Computed values

vacancy-compensated Y-doped Hf₀.₂₅Zr₀.₇₅O₂ in the antipolar Pbca structure, 12.5% Y on cation sites, 3.12% V_O on O sites, fully relaxed Zr₂₁Hf₇Y₄O₆₂ supercell, one special quasi-random structure | HSE06 on r²SCAN+rVV10 geometries (remark: not checked against measurements; a more distorted form of the stress-free polar phase is lower) | energy difference from the polar Pca2_1 phase, E − E(Pca2_1): -17.9 meV per formula unit
adsorbate-free Pd (111) facet, Ga atom (in CH3Ga; bonded to C, and to 3 Pd of the surface) of reacted GaMe3 (split into CH3Ga (on Pd) and 2 × CH3 (on Pd)), adsorbed at an areal density of 0.95/nm² | r²SCAN ΔSCF on r²SCAN+rVV10 geometries (remark: its lab check passed, but had no case like this; its calibration, in a metal, may not carry over; other products may be lower) | E_B(Ga 2p3/2) (E_F = 0, calibrated to one experimental line): 1116.20 eV
Pd impurity at the bcc Mo Σ7 (321)[1̄11] symmetric tilt GB, lowest-energy site, one solute atom per 0.93 nm² | r2SCAN | closest Pd-Mo separation at the solute atom: 2.54 Å | net atomic charge of the Pd solute (Bader): -1.00 e | Voronoi volume of the Pd solute: 15.6 Å3
wurtzite AlN (space group P63mc), Ga on Al's site next to Ge on Al's site, charge 0, spin 1/2, about Cs symmetry, nucleus: Al with 4 N at 1.86 to 1.90 Å, 3.16 Å from the atom with the most spin, mean of 2 alike | r²SCAN on HSE06 geometries (remark: this charge is never the stable one; rough, as it's sensitive to the k-mesh; the isotropic part lacks core polarization) | ²⁷Al isotropic hyperfine coupling constant: 13.8 MHz | ²⁷Al anisotropic hyperfine constant b (A∥ = a + 2b): 1.37 MHz
homogeneous gas-phase protolytic reaction between IrF₆ and PH₃ producing Ir(PH₂)F₅ and HF | PW6B95-D3(BJ)//ωB97X-D3(BJ) (remark: the same calculation in ωB97M-V missed its lab check on activation energies; strong spin-orbit coupling is left out) | relative enthalpy of the transition state at 298 K, quartet path, step 2/2, versus separated reactants: 22.6 kJ/mol
unsupported w-GaN(0001) film (P6_3mc, 6 cation layers), (2×2) cell, OH⁻(ads) on the (+) face, H⁺(ads) on the (−) face, 4 of each per 35 Å² | r²SCAN on r²SCAN+rVV10 geometries (remark: not checked against measurements; the relaxation didn't fully converge; unsure, as the film's gap is nearly or fully closed in r2SCAN+rVV10; includes the effect of the field from its faces' net charge) | surface excess energy per unit area relative to the parent crystal and gaseous H₂O at 0 K, averaged over both sides: 0.123 J m⁻² | energy relative to bulk wurtzite (P63mc) and isolated H₂O at 0 K: 22.4 meV per cation | ΔE_rxn per pair of charges added to the faces (clean-slab reference, H₂O consumed, exothermic if negative): -3.480 eV
gaseous Si(CH2SiMe3)(OMe)3, name: trimethoxy(trimethylsilylmethyl)silane | binary-encounter-Bethe (BEB) theory on Hartree-Fock orbitals with an ωB97M-V threshold (remark: this method missed its lab check) | maximum total ionisation cross section by electron impact: 29.2 Å²
water-solvated [HfF₄(H₂O)₄] complex, spin singlet, dodecahedral coordination | ωB97M-V/SMD//B3LYP-D4 with no outer waters | IAO partial charge of Hf: 1.83 e | average intrinsic atomic orbital (IAO) charge per F ligand: -0.62 e | mean net charge per inner-sphere water molecule in the intrinsic atomic orbital basis: 0.16 e | IAO partial charge of the most positively charged hydrogen atom: 0.431 e
m-HfO₂, (Ba_{Hf} + W_{Hf}) complex, charge -2, spin 1, about C1 symmetry, nucleus: Ba with 8 O at 2.35 to 3.34 Å, part of the defect, 3.38 Å from the atom with the most spin | r²SCAN on HSE06 geometries (remark: the isotropic part lacks core polarization) | isotropic ¹³⁷Ba hyperfine coupling a: 2.86 MHz | anisotropic ¹³⁷Ba hyperfine parameter b (A∥ = a + 2b): 0.43 MHz
SiO₂(101) (α-cristobalite, 4.9 single silanols/nm²), band of the skeletal bend at C bonded to O and Ru (mixed with the skeletal bend at Ru bonded to seven C and O; skeletal bend at CH bonded to two C and Ru; the highest in wavenumber of 3 such; 2 modes per cell) at the reacting site after the step O-H* + RuCpEt(CO)2 → O-Ru(C5H5)(CO)2* + C2H6, 1.6 nm² per periodic cell | r²SCAN+rVV10 (remark: such values missed their lab check in r2SCAN+rVV10; the product may have lower forms) | lowest harmonic frequency in the band: 579 cm-1 | maximum harmonic wavenumber among the band's modes: 594 cm-1
CoSi₂(111) (bare, Si-Co-Si termination), surface Si atom (bonded to 3 Co and 2 Si, and to Cl and W of the adsorbate; 0.1 Å below the adsorbate-free surface's top heavy atom) beside intact adsorbed WOCl4, adsorbed at an areal density of 0.91/nm² | r²SCAN ΔSCF on r²SCAN+rVV10 geometries (remark: its lab check passed, but had no case like this; partly dissociated, with a bond stretched by over 18%; at best metastable, as a reacted form is lower) | E_B(Si 2p3/2) (E_F = 0, calibrated to one experimental line): 99.24 eV | ΔBE(Si 2p3/2) vs. the substrate peak: -0.14 eV | initial-state component of the Si 2p3/2 binding energy shift with respect to the substrate line: -0.10 eV | final-state component of the Si 2p3/2 CLS (referenced to the substrate line): -0.04 eV
P21/c Hf₀.₅Zr₀.₅O₂ with 6.25% of the cations replaced by La and 6.25% by P, fully relaxed Hf₁₄Zr₁₄La₂P₂O₆₄ supercell, one special quasi-random structure | HSE06 on r²SCAN+rVV10 geometries (remark: not checked against measurements; the polar phase is strongly distorted; a more distorted form of the stress-free polar phase is lower) | energy difference from the polar Pca2_1 phase, E − E(Pca2_1): -86.3 meV per formula unit